Computed values

An O atom (bonded to 2 In, 1 Ga and 1 Zn; to 1 In, 1 Ga and 1 Zn without the defect; 3.54 Å from the defect) at interstitial H (charge -1; as a hydroxyl; nearest metals Ga at 2.4 Å, In at 2.5 Å, In at 2.7 Å, In at 2.9 Å and In at 3.1 Å) in amorphous InGaZnO4 was studied in DFT-r2SCAN (remark: not checked against measurements; a learned potential made the glass; metals trap two of the electrons, and in HSE06 such forms are almost never as stable as charge +1; includes a lasting rearrangement of the glass; without the cell's charged background, about 0.2 eV higher per unit of positive charge; with the core hole its sign may differ), where its initial-state O 1s core-level binding energy shift relative to the O average in the defect-free film equals 0.04 eV and its initial-state O 1s core-level binding energy shift relative to the same atom in the defect-free structure equals 0.52 eV.

the CF₂CO adsorbate on Ru(0001) was studied in detailed balance with unit sticking on rev-vdW-DF2 (remark: this method missed its lab check on binding energies), where its log10 of the desorption rate constant in s⁻¹ at 200 °C equals -16.1, its log10 of the desorption rate constant in s⁻¹ at 300 °C equals -10.1 and its log10 of the desorption rate constant in s⁻¹ at 400 °C equals -5.9.

Within r2SCAN+rVV10, AlN with 8.33% cation-site Gd doping in the layered-hexagonal (h-BN-type) phase, layers held planar (Al₄₄Gd₄N₄₈ SQS supercell, one configuration, coherent with wurtzite (0001) at +1% biaxial strain) (remark: not checked against measurements) is found to have a film energy relative to the wurtzite-type film of 354.1 meV per formula unit.

Within harmonic transition-state theory on rev-vdW-DF2, the reaction Rh(CH2CHCH2)* → Rh* + CH2CHCH2* on Rh(111) precovered with 11.9 O per nm² (1.01 nm² cell) (remark: this method missed its lab check on clean surfaces' barriers; the layer rearranges into a higher form than its reference, and a lower one may exist; the barrier may be too high, as the path starts above the reactants' lowest state) is found to have a log10 of the forward rate coefficient in s⁻¹ at 200 °C of -12.3, a log10 of the forward rate coefficient in s⁻¹ at 300 °C of -7.9, a log10 of the forward rate coefficient in s⁻¹ at 400 °C of -4.8 and a log10 of the backward rate constant in site⁻¹ s⁻¹ at 300 °C and unit coverages of 0.4.

N on O's site next to a vacancy of O in θ-Al2O3 (space group C2/m) (in its lowest form at each charge) was studied in DD-r2SCAN (remark: not checked against measurements), where its minimum eigenvalue of the elastic dipole tensor P(q = +1), electron chemical potential at the VBM (positive for a defect that expands the host) equals 1.2 eV, its middle principal elastic dipole moment at charge +1, Fermi level at VBM (sign convention: positive expands the crystal) equals 3.6 eV and its largest principal value of the elastic dipole tensor in charge state +1 with the Fermi level at the VBM (positive for lattice expansion) equals 9.5 eV.

Within PBEsol + Boltzmann transport with a constant mean free path, Sc₂Ir (space group No. 227) (r2SCAN-relaxed structure) (remark: the same calculation in r2SCAN missed its lab check) is found to have an ordinary Hall coefficient for ω_cτ ≪ 1 at 295 K (R_H < 0 for electrons) of -8.00 ×10⁻¹⁰ m³/C.

Within optB88-vdW//rev-vdW-DF2, the dissociation of adsorbed CH₃CH(CH₃)NC(CH₃)NC(CH₂)CH₃ into adsorbed CH₃CH(CH₂)NC(CH₃)NC(CH₂)CH₃ and H on Cu(111) (remark: the same calculation in rev-vdW-DF2 missed its lab check) is found to have a forward barrier E_a,fwd, referenced to the adsorbed reactant of 1.43 eV.

an isolated pair of neutral Ar and Mo atoms (lowest electronic state found) was studied in scalar-relativistic r2SCAN, where its highest occupied orbital eigenvalue ε_H at 3.25 Å equals -4.55 eV and its highest occupied orbital eigenvalue ε_H at 3.5 Å equals -4.67 eV.

Within PBE0-D3(BJ)/SMD//B3LYP-D4, the aqueous cleavage of the Si-N bond of Si(OH)3-NH2 (a cluster model of silicon nitride) by H3PO4 with H3O⁺ (3 further explicit waters, etchant at 1 mol/L, its parts already together, associative path) (remark: this method missed its lab check; the change with temperature is unreliable; ωB97M-V's Si-N barriers are far below those from measured etch rates) is found to have a common logarithm of the transition-state theory (TST) rate per bond per second with 1 molar pre-associated etchant at 80 °C of 9.4 and a common logarithm of the transition-state theory (TST) rate per bond per second with 1 molar pre-associated etchant at 160 °C of 10.3.

interstitial H in a non-crystalline In-Ga-Zn mixed oxide (In:Ga:Zn = 2:3:1 by moles of metal) (mean over samples, E_F = E_CBM, vs. ½H₂) was studied in HSE06 (relaxed in HSE06) (remark: a learned potential made the glass; the activation energy is too high, to judge by measurements), where its formation plus migration energy for long-range diffusion, from the lowest-energy site, charge state +1 equals 0.44 eV.

one Mo atom on free-standing graphene with a Stone-Wales defect was studied in rev-vdW-DF2 on r2SCAN+rVV10 geometries (remark: the same calculation in r2SCAN+rVV10 missed its lab check), where its adsorption energy at the most stable site, relative to the isolated atom (positive = bound) equals 2.34 eV, its transition-state energy relative to the isolated atom, for passage through the sheet equals 0.39 eV, its energy of the lowest-energy site referenced to the adatom on the pristine sheet equals -1.98 eV and its energy at the top of the pass-through path measured from the adatom state on the pristine monolayer equals 0.75 eV.

Within RPA+rSE@PBEsol//r2SCAN+rVV10, AlCl3 adsorbed on α-quartz SiO2(10-10) with 7.6 vicinal silanols per nm² (coverage 0.76 per nm², intact) (remark: not checked against measurements; counts from the monomer, though the vapour can be largely dimers) is found to have an adsorption energy, negative when adsorption is favourable of -1.63 eV.

Within scalar-relativistic LDA, the isolated neutral Zn–Bi diatomic system (lowest electronic state found, relative to the separated-atom limit) (remark: not checked against measurements; lacks spin-orbit coupling, which matters here) is found to have a two-body interaction energy at 1.1 Å separation of 129.1 eV, a two-body interaction energy at 1.2 Å separation of 81.46 eV, a two-body interaction energy at 1.3 Å separation of 51.75 eV, a two-body interaction energy at 1.4 Å separation of 33.03 eV, a two-body interaction energy at 1.5 Å separation of 21.04 eV and a two-body interaction energy at 1.6 Å separation of 13.28 eV.

the gas-phase dissociation BuPO3H2 → CH2CH2P(O)(OH)2 + C2H5 (parent molecule: butylphosphonic acid) was studied in B2GP-PLYP-D3(BJ)//ωB97X-D3(BJ) (remark: not checked against measurements), where its 0 K bond dissociation energy equals 3.64 eV.

Within r2SCAN+rVV10, Cu on Mo's site in free-standing monolayer 2H-MoTe2 (remark: a lower bound, as the guest's own compounds aren't counted; not checked against measurements) is found to have an energy of formation when neutral, molybdenum-rich, taking copper from its fcc crystal of 3.31 eV and an energy of formation when neutral, tellurium-rich, taking copper from its fcc crystal of 2.65 eV.

the gas-phase dissociative ionization e⁻ + Ta(CH2Ph)Cl4 → Ta(CH2Ph)Cl3 + Cl⁺ + 2 e⁻ was studied in r2SCAN-D4//ωB97X-D3(BJ) (remark: not checked against measurements), where its E_th (thermochemical, 0 K) equals 16.91 eV.

acidic Si–N hydrolysis (cluster: Si(NH₂)₃-N(CH₃)₂, model for: SiCN, etchant: aq. H₃O⁺) (3 extra explicit H2O, [etchant] = 1 M, associative pathway) was studied in r2SCAN-D4/SMD//B3LYP-D4 (remark: this method missed its lab check; the change with temperature is unreliable; probably overstates the barrier, as another protonated group would leave first; ωB97M-V's Si-N barriers are far below those from measured etch rates), where its base-10 logarithm of the per-bond Eyring rate in s⁻¹ at 80 °C and an etchant concentration of 1 mol L⁻¹ equals 7.5 and its base-10 logarithm of the per-bond Eyring rate in s⁻¹ at 160 °C and an etchant concentration of 1 mol L⁻¹ equals 8.7.

Within ωB97M-V//ωB97X-D3(BJ), the gas-phase dissociation AlCl2(dmae)⁻ → AlCl2 + dmae⁻ (dmae: 2-dimethylaminoethoxo) (remark: not checked against measurements; the ion is at best metastable; a dipole-bound anion wouldn't show in this basis) is found to have an E_diss at 0 K of 3.93 eV.

the gas-phase reaction TeCl(hmds) → TeCl + hmds (hmds: bis(trimethylsilyl)amido) was studied in PBE0-D3(BJ) (remark: not checked against measurements; spin-orbit coupling is treated only roughly), where its enthalpy of bond dissociation at 298 K equals 252.1 kJ mol⁻¹ and its ΔrS(298 K, 1 bar) equals 191 J/(mol K).

Within scalar-relativistic r2SCAN, an isolated pair of neutral C and Pt atoms (lowest electronic state found, the interaction energy over the bare nuclei's repulsion) (remark: not checked against measurements) is found to have a V(r)/[Z₁Z₂e²/(4πε₀r)] at a separation of 0.2 Å of 0.219, a V(r)/[Z₁Z₂e²/(4πε₀r)] at a separation of 0.25 Å of 0.168, a V(r)/[Z₁Z₂e²/(4πε₀r)] at a separation of 0.3 Å of 0.132, a V(r)/[Z₁Z₂e²/(4πε₀r)] at a separation of 0.35 Å of 0.104, a V(r)/[Z₁Z₂e²/(4πε₀r)] at a separation of 0.4 Å of 0.0822 and a V(r)/[Z₁Z₂e²/(4πε₀r)] at a separation of 0.45 Å of 0.0660.

the ligand-exchange pathway from NbCl₅ + Al(C₂H₅)₃ to Nb(C₂H₅)Cl₄ + Al(C₂H₅)₂Cl in the gas phase was studied in PBE0-D3(BJ)//ωB97X-D3(BJ) (remark: not checked against measurements), where its enthalpy of the singlet transition state for step 2 of 2 relative to the separated reactants at 298 K equals -74.0 kJ mol⁻¹.

Within r2SCAN+rVV10//rev-vdW-DF2, CH on Ni/Si-terminated NiSi(111) (remark: the same calculation in rev-vdW-DF2 missed its lab check) is found to have an energy of formation from CH₄(g) and H₂(g) of 0.95 eV.

Within harmonic transition-state theory on optB88-vdW//rev-vdW-DF2, SiHCl₂(a) → SiCl₂(a) + H(a) on the (110) face of CsCl-prototype RuSi terminated by both Ru and Si (remark: the same calculation in rev-vdW-DF2 missed its lab check on barriers) is found to have a log10 of the forward rate coefficient in s⁻¹ at 200 °C of 9.2, a log10 of the forward rate coefficient in s⁻¹ at 300 °C of 10.0, a log10 of the forward rate coefficient in s⁻¹ at 400 °C of 10.6 and a log10 of the backward rate constant in site⁻¹ s⁻¹ at 300 °C and unit coverages of 10.5.

Within PBEsol ΔSCF on r2SCAN+rVV10 geometries, a C atom (bonded to 2 H, C and S) of gaseous ethanethiol (EtSH) (free molecule) is found to have a C 1s binding energy (referenced to the vacuum level, calibrated to one measured line) of 291.58 eV and a C 1s binding energy shift relative to C bonded to 4 H in gas-phase CH₄ of 0.74 eV.

BaRu₂Ge₂ (space group No. 70) (relaxed using the r2SCAN functional, a the shortest axis and c the longest) was studied in HSE06 + Boltzmann transport with a constant mean free path (remark: not checked against measurements), where its three-axis-averaged transverse orbital Δρ/ρ(0) at Bℓ = 100 T nm (ℓ the mean free path) equals 3.5 %, its three-axis-averaged transverse orbital Δρ/ρ(0) at Bℓ = 1000 T nm (ℓ the mean free path) equals 110 %, its three-axis-averaged longitudinal orbital magnetoresistance at Bλ = 100 T·nm equals 1.8 % and its three-axis-averaged longitudinal orbital magnetoresistance at Bλ = 1000 T·nm equals 34 %.

C on Si's site next to N on Si's site in diamond cubic Si (space group Fd-3m) (charge 0, spin 1/2, about C3v symmetry, nucleus: Si with 4 Si at 2.35 to 2.38 Å, 3.38 Å from the atom with the most spin, mean of 3 alike) was studied in PBEsol on HSE06 geometries (remark: sensitive to the k-mesh), where its local spin population from Voronoi analysis equals 0.028 electrons.

B32 LiZn (r2SCAN-relaxed structure) was studied in PBEsol + Boltzmann transport with a constant mean free path (remark: not checked against measurements), where its three-axis-averaged transverse orbital Δρ/ρ(0) at Bℓ = 100 T nm (ℓ the mean free path) equals 0.43 %, its three-axis-averaged transverse orbital Δρ/ρ(0) at Bℓ = 1000 T nm (ℓ the mean free path) equals 17 %, its three-axis-averaged longitudinal orbital magnetoresistance at Bλ = 100 T·nm equals 0.29 % and its three-axis-averaged longitudinal orbital magnetoresistance at Bλ = 1000 T·nm equals 9.0 %.

A C atom (bonded to 3 H and C; one of 2 alike) of intact adsorbed ZnEt2 on TiSi₂(001) (Strukturbericht C54, clean surface) (adsorption density 0.64 nm⁻²) was studied in RPBE ΔSCF on r2SCAN+rVV10 geometries (remark: not checked against measurements; the thin slab distorts; the surface is metastable, as it has a lower form), where its C 1s core-level shift vs. C bonded to 3 H and C in gaseous DEZ (adsorbate-free surface work function added) equals -1.69 eV.

Within rev-vdW-DF2//r2SCAN+rVV10, (2,4-dimethylpentadienyl)(ethylcyclopentadienyl)ruthenium adsorbed on a full inhibitor layer of butanal (bound by butanal → C4H7O* + ½ H2; 5.6 per nm²), less one molecule per cell, on bare TiN(100) (1.78 nm² cell) (remark: not checked against measurements) is found to have an E_ads of the molecule (negative = bound) of -0.58 eV.

A surface Mo atom (bonded to 10 Mo, and to Cl of the adsorbate; level with the adsorbate-free surface's top heavy atom; one of 3 alike) beside reacted HCl (split into Cl (on Mo) and H (on Mo)) on bare Mo(110) (coverage 0.89 per nm²) was studied in RPBE ΔSCF on r2SCAN+rVV10 geometries (remark: other products may be lower), where its Mo 3d5/2 XPS peak position on a Fermi-referenced binding-energy scale calibrated with one measured line equals 227.72 eV and its ΔBE(Mo 3d5/2) vs. the substrate peak equals -0.17 eV.

Pt₇Cu (space group No. 225) was studied in DFT-PBEsol (remark: not checked against measurements), where its Sharvin conductance per unit area through the (001) plane equals 1.55 ×10¹⁵ S/m², its Sharvin conductance per unit area through the (110) plane equals 1.54 ×10¹⁵ S/m², its Sharvin conductance per unit area through the (111) plane equals 1.45 ×10¹⁵ S/m² and its average Sharvin conductance per unit area over all plane orientations equals 1.54 ×10¹⁵ S/m².

Within r2SCAN+rVV10 on rescaled r2SCAN geometries, one F atom captured by the Al monovacancy in Al₃Sc (space group No. 221) (F with 1 Al and 2 Sc neighbors, incl. Al vacancy formation, μ_F from HF with H₂ as product, μ_Al from pure Al) (remark: not checked against measurements) is found to have a dissolution energy neglecting zero-point vibrations of 1.03 eV and an E_sol incl. r2SCAN ZPE of 0.96 eV.